According to RPBE, Pd diffusion along the Σ7 (21-30)[0001] symmetric tilt grain boundary in hcp Ru (remark: the same calculation in r2SCAN missed its lab check) has an energy change on segregation from the lowest-energy site in bulk Ru (negative if energetically favourable) of -0.79 eV.